MgTaIrZn (F-43m, no. 216) by PBEsol → isotropic shear modulus μ (Hill approximation) 62.76 GPa, E_Hill 168.5 GPa, single-crystal elastic constant C11 214.0 GPa, single-crystal elastic constant C12 159.9 GPa, single-crystal elastic constant C44 109.0 GPa, VRH Poisson's ratio 0.342
CrAu8 (I4/mmm, no. 139) by PET-OMat-S (machine-learned potential) → isotropic shear modulus μ (Hill approximation) 19.00 GPa, E_Hill 54.26 GPa, single-crystal elastic constant C11 154.2 GPa, single-crystal elastic constant C12 104.5 GPa, single-crystal elastic constant C13 118.3 GPa, single-crystal elastic constant C33 139.1 GPa